Calculated properties

Q: What does PBE give for zinc-blende hafnium carbide?
A: The bulk modulus is 161 GPa.
In the lab, HfC (rock salt, Fm-3m) shows a bulk modulus of 243 GPa (single crystal, from measured single-crystal elastic constants).

Q: What does PBEsol give for orthorhombic MoReS₂Te₂ (space group #44) (-1% (001) biaxial strain)?
A: The density of states within about 0.4 eV of the Fermi level is 0.371 states/eV per atom, the energy relative to the unstrained cell is 1.332 meV/atom and the mean in-plane stress, positive in tension is -1.124 GPa.

Task: estimate the PBE result for Pb2ZrTiO6 (space group Pmm2).
Answer: density 7.541 g/cm³, mean distance to the nearest neighbour 2.042 Å, lattice constant a 4.030 Å, lattice constant b 7.977 Å, lattice constant c 4.449 Å and mean distance from the Zr site to its 6 nearest neighbours 2.137 Å

Q: What does PW91 give for trigonal SnSi₅C₆ (space group #156)?
A: The electron effective mass is 0.42 electron masses.

Q: What does PBE give for cubic potassium tantalum niobium oxide (K₂TaNbO₆) (space group #225)?
A: The density is 5.726 g/cm³, the mean distance to the nearest neighbour is 2.176 Å, the lattice constant a is 8.040 Å and the mean distance from the K site to its 3 nearest neighbours is 2.843 Å.

Q: What does PET-OMat-S (machine-learned potential) give for NbTiSi4 (space group Amm2)?
A: The shear modulus (Hill average) is 88.38 GPa and the Young's modulus (Hill average) is 220.0 GPa.

Q: What does PBEsol give for In3Ga3P4As2 (space group Cm)?
A: The computed band gap is 0.17 eV.

Q: What does PBEsol give for marcasite-type osmium diphosphide (+1.6% strain applied along the [010] axis) (remark: doubtful)?
A: The static dielectric constant is 30.1.